Compound	System	Functional	Remark	Result
Pca2₁ Hf0.5Zr0.5O2 with Sc on 9.38% and P on 9.38% of the cation sites	fully relaxed, one Hf13Zr13Sc3P3O64 special quasirandom structure (SQS), single-domain, x_1 along the long axis and x_3 along P, with P referenced to fluorite	DFT-LDA	not checked against measurements	33 component of the piezoelectric stress tensor e -0.44 C/m²; 31 component of the piezoelectric stress tensor e -0.72 C/m²; 32 component of the piezoelectric stress tensor e -1.12 C/m²; 15 component of the piezoelectric stress tensor e 0.00 C/m²; 24 component of the piezoelectric stress tensor e 0.80 C/m²
charge-compensated Al/Sc co-doped polar orthorhombic HfO2 (Pca2_1) with Al on 3.12% and Sc on 3.12% of cation sites and vacancies on 1.56% of O sites	fully relaxed, one Hf30AlScO63 special quasirandom structure (SQS), single-domain, x_1 along the long axis and x_3 along P, with P referenced to fluorite	DFT (PBEsol)	not checked against measurements	33 component of the piezoelectric stress tensor e -1.45 C/m²; 31 component of the piezoelectric stress tensor e -1.31 C/m²; 32 component of the piezoelectric stress tensor e -1.26 C/m²; 15 component of the piezoelectric stress tensor e -0.14 C/m²; 24 component of the piezoelectric stress tensor e 0.63 C/m²
wurtzite GaN with Nd on 33.3% of the cation sites	stress-free, one quasi-random Ga32Nd16N48 cell, single domain	DFT (PBEsol)	not checked against measurements	33 component of the piezoelectric stress tensor e 1.36 C/m²; 31 component of the piezoelectric stress tensor e -0.80 C/m²; 15 component of the piezoelectric stress tensor e -0.45 C/m²; clamped-film piezoelectric coefficient e31,f -1.49 C/m²
polar orthorhombic (Pca21) ZrO2 with Y on 6.25% of the cation sites and Mo on 3.12% of the cation sites	stress-free, one quasi-random Zr29Y2MoO64 cell, single domain, axis 1 the long one and 3 along the polarization as counted from fluorite	DFT (PBEsol)	not checked against measurements	33 component of the piezoelectric stress tensor e -1.74 C/m²; 31 component of the piezoelectric stress tensor e -1.99 C/m²; 32 component of the piezoelectric stress tensor e -1.98 C/m²; 15 component of the piezoelectric stress tensor e -0.28 C/m²; 24 component of the piezoelectric stress tensor e 0.81 C/m²
polar orthorhombic ZrO2 (space group 29) with cation-site Tb at 18.8% and compensating O vacancies on 4.69% of the O sublattice	fully relaxed, one Zr26Tb6O61 special quasirandom structure (SQS), single-domain, x_1 along the long axis and x_3 along P, with P referenced to fluorite	DFT (r2SCAN)	not checked against measurements; the polar phase is strongly distorted; a more distorted form of the stress-free polar phase is lower	33 component of the piezoelectric stress tensor e -0.19 C/m²; 31 component of the piezoelectric stress tensor e 0.08 C/m²; 32 component of the piezoelectric stress tensor e -0.43 C/m²; 15 component of the piezoelectric stress tensor e 0.15 C/m²; 24 component of the piezoelectric stress tensor e 0.77 C/m²
La- and H-doped o-Hf0.5Zr0.5O2 (Pca2₁), La on 6.25% of cation sites and H on 3.12% of anion sites	fully relaxed, one Hf15Zr15La2O62H2 special quasirandom structure (SQS), single-domain, x_1 along the long axis and x_3 along P, with P referenced to fluorite	DFT-LDA	not checked against measurements	33 component of the piezoelectric stress tensor e -1.66 C/m²; 31 component of the piezoelectric stress tensor e -1.23 C/m²; 32 component of the piezoelectric stress tensor e -1.48 C/m²; 15 component of the piezoelectric stress tensor e -0.16 C/m²; 24 component of the piezoelectric stress tensor e 0.65 C/m²
w-Zn0.67Mg0.33O with 4.17% In and 2.08% compensating vacancies on the cation sublattice	fully relaxed, single Zn29Mg16In2O48 SQS, single domain	DFT-LDA	not checked against measurements; functionals disagree widely	33 component of the piezoelectric stress tensor e 1.79 C/m²
Pca2₁ Hf0.5Zr0.5O2 with Si on 6.25% and Ce on 6.25% of the cation sites	fully relaxed, one Hf14Zr14Si2Ce2O64 special quasirandom structure (SQS), single-domain, x_1 along the long axis and x_3 along P, with P referenced to fluorite	DFT-LDA	not checked against measurements	33 component of the piezoelectric stress tensor e -2.14 C/m²; 31 component of the piezoelectric stress tensor e -0.92 C/m²; 32 component of the piezoelectric stress tensor e -1.89 C/m²; 15 component of the piezoelectric stress tensor e -0.06 C/m²; 24 component of the piezoelectric stress tensor e 0.94 C/m²
wurtzite ZnO co-doped with Na (8.33% of cation sites) and B (8.33% of cation sites)	fully relaxed, single Zn40Na4B4O48 SQS, single domain	r2SCAN+rVV10	not checked against measurements	33 component of the piezoelectric stress tensor e 1.49 C/m²; 31 component of the piezoelectric stress tensor e -0.44 C/m²; 15 component of the piezoelectric stress tensor e -0.47 C/m²; clamped-film piezoelectric coefficient e31,f -1.23 C/m²
chromium-doped wurtzite GaN (4.17% of cation sites)	fully relaxed, single Ga46Cr2N48 SQS, single domain	DFT (r2SCAN)	not checked against measurements; the gap is narrow, which makes responses unsure	33 component of the piezoelectric stress tensor e 0.80 C/m²; 31 component of the piezoelectric stress tensor e -0.40 C/m²; 15 component of the piezoelectric stress tensor e -0.21 C/m²; clamped-film piezoelectric coefficient e31,f -0.61 C/m²
Sc- and H-doped o-ZrO2 (Pca2₁), Sc on 6.25% of cation sites and H on 3.12% of anion sites	fully relaxed, one Zr30Sc2O62H2 special quasirandom structure (SQS), single-domain, x_1 along the long axis and x_3 along P, with P referenced to fluorite	r2SCAN+rVV10	not checked against measurements	33 component of the piezoelectric stress tensor e -1.46 C/m²; 31 component of the piezoelectric stress tensor e -1.52 C/m²; 32 component of the piezoelectric stress tensor e -1.79 C/m²; 15 component of the piezoelectric stress tensor e -0.24 C/m²; 24 component of the piezoelectric stress tensor e 0.64 C/m²
polar o-phase ZrO2 (Pca2_1) doped with Sr on 3.12% of cation sites, with 1.56% of the O sites vacant for charge compensation and a further 3.12% vacant uncompensated	fully relaxed, one Zr31SrO61 special quasirandom structure (SQS), single-domain, x_1 along the long axis and x_3 along P, with P referenced to fluorite	DFT-LDA	not checked against measurements	33 component of the piezoelectric stress tensor e -2.13 C/m²; 31 component of the piezoelectric stress tensor e -0.55 C/m²; 32 component of the piezoelectric stress tensor e -1.60 C/m²; 15 component of the piezoelectric stress tensor e -0.03 C/m²; 24 component of the piezoelectric stress tensor e 0.74 C/m²
polar orthorhombic Hf0.75Zr0.25O2 (space group 29) with cation-site Al at 6.25% and compensating O vacancies on 1.56% of the O sublattice	fully relaxed, one Hf23Zr7Al2O63 special quasirandom structure (SQS), single-domain, x_1 along the long axis and x_3 along P, with P referenced to fluorite	DFT-LDA	not checked against measurements	33 component of the piezoelectric stress tensor e -1.44 C/m²; 31 component of the piezoelectric stress tensor e -1.33 C/m²; 32 component of the piezoelectric stress tensor e -1.59 C/m²; 15 component of the piezoelectric stress tensor e -0.27 C/m²; 24 component of the piezoelectric stress tensor e 0.92 C/m²
charge-compensated Gd/Ge co-doped polar orthorhombic Hf0.5Zr0.5O2 (Pca2_1) with Gd on 6.25% and Ge on 3.12% of cation sites and vacancies on 1.56% of O sites	fully relaxed, one Zr15Hf14Gd2GeO63 special quasirandom structure (SQS), single-domain, x_1 along the long axis and x_3 along P, with P referenced to fluorite	DFT (r2SCAN)	not checked against measurements; functionals disagree widely	33 component of the piezoelectric stress tensor e -0.90 C/m²
polar o-phase HfO2 (Pca2_1) doped with Sr on 3.12% of cation sites, with 1.56% of the O sites vacant for charge compensation and a further 1.56% vacant uncompensated	fully relaxed, one Hf31SrO62 special quasirandom structure (SQS), single-domain, x_1 along the long axis and x_3 along P, with P referenced to fluorite	hybrid DFT (HSE06)	not checked against measurements	33 component of the piezoelectric stress tensor e -1.30 C/m²; 31 component of the piezoelectric stress tensor e -1.62 C/m²; 32 component of the piezoelectric stress tensor e -1.38 C/m²; 15 component of the piezoelectric stress tensor e -0.28 C/m²; 24 component of the piezoelectric stress tensor e 0.50 C/m²
polar orthorhombic (Pca21) ZrO2 with Al on 12.5% of the cation sites and compensating vacancies on 3.12% of the O sites, with the dopants filling adjacent cation planes in turn, normal to the polar phase's c axis	stress-free, Zr28Al4O62 cell, single domain, axis 1 the long one and 3 along the polarization as counted from fluorite	DFT-LDA	not checked against measurements	33 component of the piezoelectric stress tensor e -1.23 C/m²; 31 component of the piezoelectric stress tensor e -0.83 C/m²; 32 component of the piezoelectric stress tensor e -1.51 C/m²; 15 component of the piezoelectric stress tensor e -0.06 C/m²; 24 component of the piezoelectric stress tensor e 1.07 C/m²